Computed values

an antiparallel bilayer of MoSi2N4 midway between AbBcBbA BaAcAaB and AbBcBbA CbBaBbC stacking (sites labeled bottom to top, uppercase for anions and lowercase for cations) was studied in DFT-LDA (remark: not checked against measurements), where its energy relative to AbBcBbA BaAcAaB stacking equals 31.46 meV per unit cell and its perpendicular distance between facing atomic planes of neighbouring layers equals 3.113 angstrom.
an antiparallel bilayer of WSi2N4 in AbBcBbA AcCbCcA stacking (sites labeled bottom to top, uppercase for anions and lowercase for cations) was studied in r²SCAN+rVV10 (remark: not checked against measurements), where its energy relative to AbBcBbA BaAcAaB stacking equals 81.57 meV per unit cell and its perpendicular distance between facing atomic planes of neighbouring layers equals 3.479 angstrom.